Computed values

LN-type zinc metastannate, carriers: electrons / PBEsol, with the gap widened to HSE06's / electronic permittivity with the gap widened to HSE06's 4.2 / static permittivity with the gap widened to HSE06's 16.8
rhombohedral ordered Ga1.5Al0.5O3 (R3, No. 146), carriers: electrons / PBEsol, with the gap widened to HSE06's / electronic permittivity with the gap widened to HSE06's 3.7 / static permittivity with the gap widened to HSE06's 13.4
In2GaAlP4 (I-42m), carriers: electrons / PBEsol, with the gap widened to HSE06's / electronic permittivity with the gap widened to HSE06's 8.7 / static permittivity with the gap widened to HSE06's 11.3
tetragonal copper gold tantalum telluride (CuAu2TaTe4) (P-42m, No. 111), carriers: holes / PBEsol, with the gap widened to HSE06's / electronic permittivity with the gap widened to HSE06's 9.3 / static permittivity with the gap widened to HSE06's 10.1
orthorhombic lithium aluminum carbide (LiAlC) (Pnma, No. 62), carriers: electrons / PBEsol, with the gap widened to HSE06's / electronic permittivity with the gap widened to HSE06's 6.6 / static permittivity with the gap widened to HSE06's 12.3
cubic antimony arsenide (P213, No. 198), carriers: electrons / PBEsol, with the gap widened to HSE06's / electronic permittivity with the gap widened to HSE06's 15.3 / static permittivity with the gap widened to HSE06's 16.0
zinc-blende boron phosphide / PBEsol, with the gap widened to HSE06's / electronic permittivity with the gap widened to HSE06's 8.3 / static permittivity with the gap widened to HSE06's 8.4
3R-AgO2Sc, carriers: electrons / PBEsol, with the gap widened to HSE06's / electronic permittivity with the gap widened to HSE06's 5.1 / static permittivity with the gap widened to HSE06's 12.9
tetragonal copper zinc aluminum selenide (CuZn2AlSe4) (I-42m, No. 121), carriers: electrons / PBEsol, with the gap widened to HSE06's / electronic permittivity with the gap widened to HSE06's 6.3 / static permittivity with the gap widened to HSE06's 8.9
tetragonal CdIn2P4Si (I-42m, No. 121), carriers: electrons / PBEsol, with the gap widened to HSE06's / electronic permittivity with the gap widened to HSE06's 9.2 / static permittivity with the gap widened to HSE06's 12.3
tetragonal aluminum tin telluride (Al2SnTe) (I-42d, No. 122), carriers: holes / PBEsol, with the gap widened to HSE06's / electronic permittivity with the gap widened to HSE06's 12.4 / static permittivity with the gap widened to HSE06's 14.4
tetragonal zinc aluminum tin arsenide (ZnAl2SnAs4) (I-4, No. 82), carriers: electrons / PBEsol, with the gap widened to HSE06's / electronic permittivity with the gap widened to HSE06's 10.1 / static permittivity with the gap widened to HSE06's 12.1
cubic hafnium oxysulfide (P213, No. 198), carriers: holes / PBEsol, with the gap widened to HSE06's / electronic permittivity with the gap widened to HSE06's 6.2 / static permittivity with the gap widened to HSE06's 15.5
2H ε-gallium selenide / PBEsol, with the gap widened to HSE06's / electronic permittivity with the gap widened to HSE06's 7.0 / static permittivity with the gap widened to HSE06's 9.5
tetragonal silicon carbide (P42/mnm, No. 136), carriers: electrons / PBEsol, with the gap widened to HSE06's / electronic permittivity with the gap widened to HSE06's 6.2 / static permittivity with the gap widened to HSE06's 9.7
WMo2Se2S4 (Cmcm) / PBEsol, with the gap widened to HSE06's / electronic permittivity with the gap widened to HSE06's 11.7 / static permittivity with the gap widened to HSE06's 11.9